DFT results

Calculations on monoclinic V4C2N [P2/c] with r²SCAN yield a mean atomic volume of 9.9 Å^3/atom. Calculations on rhombohedral Y2MgRu3 [R-3m] with r²SCAN (remark: the magnetic order is undecided) yield a magnetic moment of 0.33 μB per atom. Calculations on monoclinic tellurium(II) iodide [P21/c] with HSE06 yield a calculated smallest valence-to-conduction band separation at the same k-point of 1.47 eV. With r²SCAN, we obtain for monoclinic ordered Rb0.6K1.4S [C2] a mean atomic volume of 35.4 Å^3/atom. With r²SCAN, we obtain for τ-boride Ta2Co21B6 a mass per unit volume of 9.69 g/cm³, an energy above the convex hull of competing phases of 10 meV atom⁻¹, a cohesive energy of the solid of 5.46 eV atom⁻¹ and a density of states at the Fermi level of 0.72 per eV per atom. Calculations on tetragonal CsInBr4 [I-4] with r²SCAN yield a calculated band gap of 3.68 eV. Calculations on orthorhombic LS2 [Ccc2] with r²SCAN yield a calculated smallest valence-to-conduction band separation at the same k-point of 6.05 eV. With HSE06, we obtain for GaSn2Cl5 [I4/mcm] a calculated band gap of 3.70 eV. In experiments on SrSeO3 (phase not stated), the formation enthalpy is -250.4 kcal/mol (298 K). Calculations on orthorhombic strontium selenite [Pnma] with r²SCAN yield a formation energy from the elements of -2.05 eV atom⁻¹. Calculations on monoclinic Os2SiO4(PO4)2 [C2/c] with r²SCAN yield a formation energy from the elements of -1.86 eV atom⁻¹. With r²SCAN, we obtain for tetragonal ScAu2 [I4/mmm] (non-spin-polarized) an incompressibility of 132 GPa. With r²SCAN, we obtain for Y2MoBe4S [R-3m] a mean atomic volume of 15.2 Å^3/atom. With r2SCAN+U, we obtain for tetragonal CsMo2F7 [P4/mmm] a formation energy from the elements of -2.86 eV atom⁻¹. With HSE06, we obtain for BaLaFeO4 [I4mm] a maximum atomic magnetic moment μ_max of 3.89 Bohr magnetons and a saturation magnetisation μ_0M_s of 0.00 T. With r2SCAN+rVV10, we obtain for monoclinic CsRb2YBr6 [P21] a mean atomic volume of 39.1 Å^3/atom. With r2SCAN+rVV10, we obtain for tetragonal Tl3BaCl5 [P4/nmm] a mass per unit volume of 5.81 g/cm³, an energy above the convex hull of competing phases of 21 meV atom⁻¹ and a cohesive energy of the solid of 3.56 eV atom⁻¹.